{"compound": "CdI2-type silicon(IV) sulfide", "system": "isolated sheet, 2 monolayers", "method": "HSE06+D3", "theoretical minimum direct band gap [eV]": 2.945}
{"compound": "graphite (carbon)", "space_group": "P63/mmc, no. 194", "method": "rev-vdW-DF2", "remark": "doubtful", "k (193 nm)": 0.460}
{"compound": "orthorhombic SnTe (stannous telluride)", "space_group": "Pnma, no. 62", "system": "isolated sheet, 1L", "method": "vdW-DF2", "E_vac − E_CBM [eV]": 3.75, "experimental value": "SnTe (cubic, Fm-3m): electron affinity 4.5 eV (298 K)"}
{"compound": "rhombohedral BaNiCu2(11-20) surface", "space_group": "R3m, no. 160", "system": "film thickness 10.4 Å", "method": "MS0", "work function Φ [eV]": 2.61}
{"compound": "tetragonal Ti2Pt2GaSb(110) surface", "space_group": "I-42d, no. 122", "system": "film thickness 4.3 Å", "method": "r2SCAN", "nearest-neighbor distance averaged over all atoms [Å]": 2.507, "slab thickness between the outermost nuclei [Å]": 2.845, "shortest nearest-neighbor distance [Å]": 2.444}
{"compound": "CsCl-type GdCu(110) surface", "system": "film thickness 7.3 Å", "method": "HSEsol", "theoretical band gap E_g [eV]": 0.00}
{"compound": "orthorhombic Hf2Fe2IrRhAlIn", "space_group": "I212121, no. 24", "method": "HSE06", "atomic volume [Å3/atom]": 15.1}
{"compound": "rhombohedral Au6AgSn8(11-20) surface", "space_group": "R-3, no. 148", "system": "film thickness 8.1 Å", "method": "HSE06", "remark": "doubtful", "mean density of states in a window of roughly ±0.2 eV centred on E_F [states/eV per atom]": 0.328}
{"compound": "trigonal PdNiCuIn2", "space_group": "P3m1, no. 156", "system": "neutral In on the Pd site, 30 atoms per supercell", "method": "HSE06", "mean density of states in a window of roughly ±0.4 eV centred on E_F [states/eV per atom]": 0.359}
{"compound": "trigonal Sc2S3 (discandium trisulfide)", "space_group": "P-3m1, no. 164", "system": "isolated sheet, 1L", "method": "rev-vdW-DF2", "conduction-band effective mass [m_0]": 0.83}
{"compound": "HfPdSi2", "space_group": "Pmc21", "system": "(010) surface, 13.9 Å film", "method": "HSE06", "mean density of states in a window of roughly ±0.2 eV centred on E_F [states/eV per atom]": 0.419}
{"compound": "hexagonal Y2ZrIr3", "space_group": "P63/mmc, no. 194", "method": "PET-OMat-S (machine-learned potential)", "lowest ω_opt(Γ) (< 0 if imaginary) [1/cm]": 62.11}